First-principles data

PBEsol predicts that WPt3CuAg (I4/mmm) has a density of states within about 0.4 eV of the Fermi level of 0.631 states/eV per atom and an energy of mixing from WPt3Cu2 and WPt3Ag2 in the P4/mmm structure of 29.33 meV/atom.
rVV10 predicts that a neutral Se-on-S antisite (site 3 of 3) in Pt5S3Se6Te (P3m1) (45-atom cell) has a density of states within about 0.4 eV of the Fermi level of 0.304 states/eV per atom.
SOGGA predicts that Zn-site Li (Li_Zn) (next to 4 Al and 8 Pt) in Al1 Pt4 Zn3 (C2/m) (1/12 substitution) (remark: doubtful) has a density of states within about 0.4 eV of the Fermi level of 0.208 states/eV per atom.
PBEsol predicts that TiNbCo6 (Fm-3m) has a density of states within about 0.4 eV of the Fermi level of 1.244 states/eV per atom.
HSE06 gives Ca1 Cu4 Mg2 (I4/mmm) a density of states within about 0.4 eV of the Fermi level of 0.327 states/eV per atom.
rVV10 gives neutral interstitial C (C_i) in Hf1 Ni1 P2 (P4/nmm) (supercell size: 32 atoms) (remark: doubtful: the average over energy may be far from the value at the Fermi level itself, and can even change the other way) a density of states within about 0.4 eV of the Fermi level of 0.407 states/eV per atom.
r2SCAN predicts that Ni1 S6 Ti3 (R-3) has a density of states within about 0.4 eV of the Fermi level of 0.437 states/eV per atom.
PBEsol gives Cu-site Cd (Cd_Cu) in double perovskite Sr2IrCuO6 (1/5 substitution) (remark: not the ground state) a density of states within about 0.4 eV of the Fermi level of 0.493 states/eV per atom, a spin polarisation near the Fermi level of 16.20 %, a net spin moment of the cell of 15.78 μB and a largest spin moment on one atom of 1.056 μB.